Computed values

Q: What does DFT-r2SCAN give for Sn (Cmcm)?
A: The bulk elastic modulus is 37 GPa.
In the lab, Sn (tetragonal, I41/amd) shows a bulk modulus of 55.4 GPa (298 K).

Q: What does DFT-PBEsol give for Hf2CN(110) surface (P4/nmm) (11.4 Å film)?
A: The average DOS within approximately ±0.2 eV of the Fermi level is 0.190 states/eV per atom.

Task: estimate the HISS result for the (11-20) surface of Zr2N2Te (P63/mmc) (3.7 Å film).
Answer: ionization potential 6.21 eV

Task: estimate the DFT-HSE06 result for ordered Cs0.2Rb0.8Br(001) surface (Immm) (12.2 Å film).
Answer: calculated lowest direct bandgap 4.800 eV